DFT results

[PBEsol] WRe7 [Pmmm, no. 47], ε_[100] = +3%, uniaxial: distance from W to its farthest first-shell neighbor = 2.836 Å, mean transverse strain ε_trans = -0.850 %